Computed values

crystal & case & functional & remark & minimum pseudocubic lattice parameter [angstrom] & length of the middle pseudocubic axis [angstrom] & longest pseudocubic lattice parameter [angstrom] \\
\hline
(Gd, Ta)-codoped t-HfO₂ (P42/nmc) with dopants on 6.25% and 6.25% of cation sites, respectively & fully relaxed, single Hf₂₈Gd₂Ta₂O₆₄ SQS & DFT (LDA) & not checked against measurements; the tetragonal cell is distorted, and is tetragonal only on average & 5.052 & 5.053 & 5.080 \\
vacancy-compensated Eu-doped Hf₀.₅Zr₀.₅O₂ (monoclinic, P21/c) with 18.8% Eu on cation sites and 4.69% vacancies on O sites & fully relaxed, single Hf₁₃Zr₁₃Eu₆O₆₁ SQS & DFT-HSE06 & not checked against measurements & 5.225 & 5.234 & 5.363 \\
antipolar orthorhombic (Pbca) Hf₀.₅Zr₀.₅O₂ doped with 9.38 cat.% Mn, charge-compensated by oxygen vacancies on 4.69% of the O sites & fully relaxed, single Zr₁₅Hf₁₄Mn₃O₆₁ SQS & DFT-r2SCAN & not checked against measurements & 5.048 & 5.105 & 5.200 \\
(Ga, Ta)-codoped t-HfO₂ (P42/nmc) with dopants on 12.5% and 12.5% of cation sites, respectively & fully relaxed, single Hf₂₄Ga₄Ta₄O₆₄ SQS & DFT (LDA) & not checked against measurements; the tetragonal cell is distorted, and is tetragonal only on average & 4.963 & 4.989 & 5.143 \\
HfO₂:La,Mo (6.25 and 3.12 cat%, respectively) in the monoclinic P21/c phase & fully relaxed, single Hf₂₉La₂MoO₆₄ SQS & DFT-HSE06 & not checked against measurements & 5.167 & 5.185 & 5.372 \\
antipolar orthorhombic (Pbca) Hf₀.₅Zr₀.₅O₂ doped with 12.5 cat.% Er, charge-compensated by oxygen vacancies on 3.12% of the O sites & fully relaxed, single Hf₁₄Zr₁₄Er₄O₆₂ SQS & r2SCAN+rVV10 & not checked against measurements & 5.058 & 5.122 & 5.255 \\
vacancy-compensated Ba-doped Hf₀.₂₅Zr₀.₇₅O₂ (monoclinic, P21/c) with 6.25% Ba on cation sites and 3.12% vacancies on O sites & fully relaxed, single Zr₂₃Hf₇Ba₂O₆₂ SQS & DFT (LDA) & not checked against measurements & 5.058 & 5.231 & 5.238 \\
Ti-doped orthorhombic Pbcn Hf₀.₅Zr₀.₅O₂ with 25% of cation sites doped & fully relaxed, single Hf₁₂Zr₁₂Ti₈O₆₄ SQS & r2SCAN+rVV10 & not checked against measurements & 4.858 & 5.118 & 5.639 \\
Hf₀.₅Zr₀.₅O₂ + 37.5 at.% Ti (cation basis), orthorhombic Pbca, antipolar & fully relaxed, single Ti₁₂Hf₁₀Zr₁₀O₆₄ SQS & r2SCAN+rVV10 & not checked against measurements & 4.885 & 4.968 & 5.137 \\
(Y, Ta)-codoped t-ZrO₂ (P42/nmc) with dopants on 6.25% and 6.25% of cation sites, respectively & in-plane lattice fixed to the polar phase's (001) plane at 0% biaxial strain, most stable orientation of this phase, one Zr₂₈Y₂Ta₂O₆₄ special quasirandom structure & DFT-PBEsol & not checked against measurements & 5.059 & 5.075 & 5.260 \\
polar orthorhombic ZrO₂ with Ge substituting for 6.25% of the cations & in-plane lattice fixed to the polar phase's (001) plane at -2% biaxial strain, most stable orientation of this phase, one Zr₃₀Ge₂O₆₄ special quasirandom structure & DFT (LDA) & not checked against measurements & 4.898 & 5.123 & 5.237 \\
HfO₂:Gd,Sc (P21/c monoclinic), Gd on 6.25% and Sc on 6.25% of cation sites, compensating vacancies on 3.12% of O sites & fully relaxed, single Hf₂₈Gd₂Sc₂O₆₂ SQS & DFT (LDA) & not checked against measurements & 5.093 & 5.135 & 5.239 \\